{"formula": "monoclinic (P21/c) ZrO2 with Y on 6.25% of the cation sites and F on 3.12% of the anion sites", "case": "stress-free, one quasi-random Zr30Y2O62F2 cell", "xc": "r²SCAN+rVV10", "mass per unit volume [g/cm³]": 5.768, "effective polar optical phonon frequency [1/cm]": 345}
{"formula": "polar Pca2₁ phase of HfO₂ with 6.25 cat.% Ti", "case": "clamped to the polar phase's (111) plane at +2% biaxial strain, in its own lowest orientation, one quasi-random Hf30Ti2O64 cell", "xc": "r2SCAN meta-GGA", "remark": "not checked against measurements", "relative energy (polar Pca2_1 film = 0) [meV per formula unit]": 0.0}
{"formula": "manganese-doped tetragonal HfO₂ (space group P42/nmc) with Mn on 6.25% of its cation sites and compensating vacancies on 3.12% of its O sites", "case": "stress-free, one quasi-random Hf30Mn2O62 cell", "xc": "r2SCAN meta-GGA", "remark": "not checked against measurements; the tetragonal cell is distorted, and is tetragonal only on average", "calculated energy gap (counting any defect levels) [eV]": 3.08}
{"formula": "Si–N bond rupture upon HF attack on the silicon nitride model compound Si(NHSiH₃)₂(NH₂)-NH₂ in aqueous media", "case": "3 further explicit waters, etchant at 1 mol/L, associative path", "xc": "LC-ωPBE-D3(BJ)/SMD//B3LYP-D4", "remark": "this method missed its lab check; the change with temperature is unreliable; ωB97M-V's Si-N barriers are far below those from measured etch rates", "log10 of the pseudo-first-order Eyring rate constant per bond in s⁻¹ at 80 °C and 1 mol/L etchant": 9.2}
{"formula": "bare monoclinic HfO2(-111)", "case": "Cl atom (in Cl3Hf; bonded to Hf, and to Hf of the surface; one of 2 alike) of the adsorbed product of the step HfCl4 → HfCl3* + Cl*, coverage 0.76 per nm²", "xc": "PBEsol ΔSCF on r²SCAN+rVV10 geometries", "remark": "its lab check passed, but had no case like this; the product may have lower forms", "BE(Cl 2p3/2) relative to E_vac of the surface prior to adsorption (single-line experimental calibration) [eV]": 203.97}
{"formula": "titanium carbide", "sg": "Fm-3m, no. 225", "case": "cleavage along the (111) plane, cut between atomic planes 1.25 Å apart, with C outermost on one side and Ti on the other", "xc": "PBEsol on rescaled r²SCAN geometries", "remark": "not checked against measurements; may be of another magnetic state", "relaxed W_sep (1×1 cell, total for the two surfaces) [J m⁻²]": 10.81, "ideal work of separation W_sep to create two unrelaxed surfaces [J m⁻²]": 12.41, "critical stress σc for rigid cleavage, estimated at the r²SCAN peak-stress opening [GPa]": 79.5}
{"formula": "dissociation of adsorbed TiH(NH) into adsorbed Ti(NH) and H on the N/Ti-terminated TiN(100) surface", "xc": "r²SCAN+rVV10//rev-vdW-DF2", "remark": "this method puts whole depositions too far uphill", "reaction energy at infinite separation of the adsorbed species [eV]": 1.26}
{"formula": "amorphous In-Ga-Zn oxide (In:Ga:Zn = 3:1:2)", "case": "O atom (of a hydroxyl; neighbours In at 2.14 Å (which has 6 O), In at 2.19 Å (6 O); H at 0.979 Å; 0.98 Å from the defect) at interstitial H (charge -1; as a hydroxyl; nearest metals Zn at 2.2 Å, In at 2.4 Å, In at 2.6 Å, In at 2.7 Å and Ga at 3.0 Å)", "xc": "LAK ΔSCF on r²SCAN geometries", "remark": "a learned potential made the glass; metals trap two of the electrons, and in HSE06 such forms are almost never as stable as charge +1; without the cell's charged background, about 0.2 eV higher per unit of positive charge", "ΔBE(O 1s) relative to the O mean in the defect-free film [eV]": 0.59}